DFT (PBEsol) run on TlHgYMg (110) (space group F4̄3m, no. 216), 15.3-Å-thick slab finished: γ_surf = 0.8 J/m²
MACE-MPA-0+D3(BJ) (machine-learned potential) run on RbAg2Cl3 (space group Immm), (100) surface, 8.5 Å film finished: γ_surf = 0.4 J/m²
DFT (r2SCAN) run on Y4CTe2 (space group C2/m), (001) surface, 14.6 Å film finished: γ_surf = 0.5 J/m²
DFT (r2SCAN) run on Ti4CoAl3 (space group Cm), (010) surface, 7.5 Å film finished: γ_surf = 1.9 J/m²
HSE12s+SOC run on TlLaSeTe (112̄0) (space group R3m, no. 160), 4.5-Å-thick slab (remark: doubtful: it includes the strain energy of another functional's geometry) finished: γ_surf = 0.4 J/m²
DFT (r2SCAN) run on D03 WTa₃ (110), 9.2-Å-thick slab finished: γ_surf = 2.7 J/m²
MACE-MPA-0 (machine-learned potential) run on Ga₃P₂As (010) (space group Cc, no. 9), 5.8-Å-thick slab finished: γ_surf = 0.7 J/m²
PET-OMat-S (machine-learned potential) run on Tb2Mo3Si4 (space group P21/c), (010) surface, 13.7 Å film finished: γ_surf = 1.9 J/m²
hybrid DFT (HSE06) run on LiSbS (010) (space group P2₁/m, no. 11), 19.6-Å-thick slab (remark: doubtful: the cells may differ in a second way, such as a distortion that only some of them made, so their differences needn't come from the stated change) finished: γ_surf = 0.4 J/m²
hybrid DFT (HSE06) run on CdZn2S3 (space group Imm2), (100) surface, 5.8 Å film finished: γ_surf = 0.5 J/m²
hybrid DFT (HSE06) run on ScFeAl2 (space group P4/mmm), (110) surface, 8.3 Å film (remark: doubtful: it includes the strain energy of another functional's geometry) finished: γ_surf = 1.4 J/m²
HSE12s run on NiCo₂W (100) (space group I4̄m2, no. 119), 3.5-Å-thick slab (remark: doubtful: it includes the strain energy of another functional's geometry) finished: γ_surf = 2.1 J/m²
DFT (r2SCAN) run on ZrTa5Nb4 (space group P4/mmm), (110) surface, 9.3 Å film finished: γ_surf = 2.2 J/m²
DFT (r2SCAN) run on Mo₃W₂Ta₄ (101̄0) (space group P3̄m1, no. 164), 15.6-Å-thick slab finished: γ_surf = 3.4 J/m²
DFT (PBEsol) run on barium hexafluoroplumbate (BaPbF₆) (space group R3̄, no. 148), (112̄0) surface, 7.4-Å-thick slab finished: γ_surf = 0.2 J/m²
DFT (r2SCAN) run on CuNiZr₂ (010) (space group P2₁/m, no. 11), 8.3-Å-thick slab finished: γ_surf = 2.0 J/m²
DFT (r2SCAN) run on CoRh₂Se₆ (110) (space group C2/m, no. 12), 3.6-Å-thick slab finished: γ_surf = 0.8 J/m²
DFT (PBEsol) run on AuRhNb (110) (space group I4mm, no. 107), 11.9-Å-thick slab finished: γ_surf = 1.7 J/m²
DFT (PBEsol) run on CrSnAgSe₃ (010) (space group Cmcm, no. 63), 21.5-Å-thick slab finished: γ_surf = 0.3 J/m²
r2SCAN+rVV10 run on ReSeTe (110) (space group F4̄3m, no. 216), 9.0-Å-thick slab (remark: doubtful: it includes the strain energy of another functional's geometry) finished: γ_surf = 1.3 J/m²
vdW-DF-cx run on lithium superoxide (LiO₂) (space group Pbca, no. 61), (001) surface, 7.4-Å-thick slab (remark: doubtful: it includes the strain energy of another functional's geometry) finished: γ_surf = 0.5 J/m²
r2SCAN+rVV10 run on AgAuTiMg (110) (space group F4̄3m, no. 216), 6.8-Å-thick slab finished: γ_surf = 1.5 J/m²
DFT (r2SCAN) run on PtRh (110) (space group I4₁/amd, no. 141), 8.2-Å-thick slab finished: γ_surf = 2.4 J/m²
MACE-MPA-0 (machine-learned potential) run on Al₃CuNd (100) (space group I4mm, no. 107), 6.3-Å-thick slab finished: γ_surf = 1.2 J/m²
PET-OMat-S (machine-learned potential) run on InAgAu₂Y₃Mg₂ (110) (space group Amm2, no. 38), 5.8-Å-thick slab finished: γ_surf = 1.0 J/m²
WC run on TlKSe₃ (110) (space group Cmc2₁, no. 36), 6.0-Å-thick slab (remark: doubtful: it includes the strain energy of another functional's geometry) finished: γ_surf = 0.2 J/m²
DFT (PBEsol) run on FeIr2Pd (space group R3m), (11-20) surface, 6.7 Å film finished: γ_surf = 2.8 J/m²
r2SCAN+rVV10 run on Cu₃NiCo (112̄0) (space group R3m, no. 160), 6.2-Å-thick slab (remark: doubtful: it includes the strain energy of another functional's geometry) finished: γ_surf = 2.4 J/m²
hybrid DFT (HSE06) run on Cs2AgCl (space group Cmcm), (001) surface, 14.6 Å film (remark: doubtful: it includes the strain energy of another functional's geometry) finished: γ_surf = 0.2 J/m²
DFT (PBEsol) run on Al₆Cu₃Co (112̄0) (space group P3m1, no. 156), 6.1-Å-thick slab finished: γ_surf = 1.5 J/m²
HISS run on VMo (space group Pmmn), (100) surface, 9.2 Å film (remark: doubtful: it includes the strain energy of another functional's geometry) finished: γ_surf = 3.4 J/m²
DFT (PBEsol) run on AlPtCa (100) (space group P4/nmm, no. 129), 8.4-Å-thick slab finished: γ_surf = 1.1 J/m²